Computed values

Ge3SiO8 in C2
functional: r²SCAN
lattice constant a: 7.052 Å
lattice constant b: 7.040 Å
lattice constant c: 7.021 Å

scheelite-type scandium vanadate in I4₁/a, tetragonal, Ni_V, substitution level 1/4
functional: r²SCAN
lattice constant a: 4.861 Å
lattice constant c: 10.60 Å
mean distance from the doped site to its 4 nearest neighbours: 1.764 Å
change in volume per atom: 0.175 %

tetragonal Cs₄KCuO₂Se in P4/mmm, tetragonal, Br_Se, substitution level 1/4
functional: r²SCAN
lattice constant a: 5.967 Å
lattice constant c: 8.756 Å
mean distance from the doped site to its 12 nearest neighbours: 4.068 Å
change in volume per atom: 0.649 %

cubic ScAgCuAl in F4̄3m, cubic
functional: r²SCAN
lattice constant a: 6.379 Å

tetragonal PuRh₂Si₂ in I4/mmm, tetragonal, Al_Si, substitution level 1/10
functional: GGA-PBEsol
remark: not the ground state
lattice constant a: 4.012 Å
lattice constant c: 10.09 Å
mean distance from the doped site to its 5 nearest neighbours: 2.449 Å
change in volume per atom: 0.929 %

Ti5Mo3N4 in Pmm2
functional: r²SCAN
lattice constant a: 4.150 Å
lattice constant b: 4.272 Å
lattice constant c: 8.288 Å

orthorhombic Mg₂SnGeN₄ in Pmn2₁, orthorhombic, Cu_Mg, substitution level 1/8
functional: r²SCAN
lattice constant a: 6.490 Å
lattice constant b: 5.855 Å
lattice constant c: 5.343 Å
mean distance from the doped site to its 4 nearest neighbours: 2.055 Å
change in volume per atom: -0.409 %

W in Im-3m
functional: GGA-PBEsol
lattice constant a: 3.155 Å
experiment: a = 3.17 Å (bcc)

Hf₂ZrTiTe₈, 2D form
functional: r²SCAN
lattice constant a: 3.965 Å
lattice constant b: 13.71 Å
height between the outermost atoms: 3.544 Å

monoclinic Co₃Ge₂ in C2/m, monoclinic
functional: r²SCAN
lattice constant a: 6.678 Å
lattice constant b: 3.857 Å
lattice constant c: 4.847 Å
density: 8.567 g/cm³
mean distance to the nearest neighbour: 2.327 Å
mean distance from Ge to its 8 nearest neighbours: 2.381 Å

Ga2Al5N7 in R3m, C substituting for N (site 1 of 7), 14.3% C
functional: r²SCAN
lattice constant a: 3.122 Å
lattice constant c: 54.38 Å
mean distance from the doped site to its 4 nearest neighbours: 1.991 Å
change in volume per atom: 2.110 %

hexagonal Sc₂AsSe in P6₃/mmc, hexagonal
functional: r²SCAN
lattice constant a: 3.843 Å
lattice constant c: 12.90 Å

Zr₄S₇Se, I_S (site 3 of 3) in a sheet, substitution level 1/21
functional: r²SCAN
lattice constant a: 7.420 Å
height between the outermost atoms: 3.652 Å
mean distance from the doped site to its 3 nearest neighbours: 3.059 Å
change in area per atom: 0.189 %

orthorhombic La₂Pt₃As in Fmmm, orthorhombic, P_As, substitution level 1/6
functional: r²SCAN
lattice constant a: 8.078 Å
lattice constant b: 8.806 Å
lattice constant c: 15.30 Å
mean distance from the doped site to its 3 nearest neighbours: 2.343 Å
change in volume per atom: -0.473 %

trigonal LaAl₂Ge₂ in P3̄m1, trigonal, Cd_Al, substitution level 1/12
functional: r²SCAN
lattice constant a: 4.287 Å
lattice constant c: 7.105 Å
mean distance from the doped site to its 4 nearest neighbours: 2.691 Å
change in volume per atom: 1.073 %

monoclinic Ag₂HgSiS₂Se₂ in C2, monoclinic, Te_Se, substitution level 1/8
functional: r²SCAN
lattice constant a: 13.02 Å
lattice constant b: 5.717 Å
lattice constant c: 5.751 Å
mean distance from the doped site to its nearest neighbour: 2.525 Å
change in volume per atom: 1.151 %